First-principles data

ordered Sn₀.₁₂₅Si₀.₈₇₅ [P4̄3m] (uniaxial strain ε = +0.5% along [110]) was studied in GFN1-xTB (tight binding), where its calculated band gap equals 0.00 eV.
Within DFT (r2SCAN), Ru₂TaBa₃O₉ [P4/mmm] (remark: not the ground state) is found to have a mean atomic volume of 13.3 Å³ per atom.
TiLi₂SiO₅ [P4/nmm] (biaxially strained by +1.5% in the (001) plane, cell otherwise fixed) was studied in HSEsol, where its calculated minimum direct band gap equals 5.389 eV.
AlMo₂W [Ama2] (uniaxial strain ε = +2.4% along [001]) was studied in MACE-MPA-0 (machine-learned potential), where its mean atomic volume equals 15.5 Å³ per atom.